Sr2PdPt3Ga4 [P-4m2] / r²SCAN / gallium 4p occupation number per atom: 2.2 / centroid of the occupied Ga 4p PDOS (E$_{F}$ = 0): -3.23 eV
Ti6CuSn2 [P-62m] / r²SCAN / magnetic moment: 0.00 μB per atom
UBi [Pm-3m] / r2SCAN+rVV10 / g(E$_{F}$): 0.40 per eV per atom
Mg2NbIr3 [Cmmm] / r²SCAN / ΔH$_{f}$: -0.58 eV per atom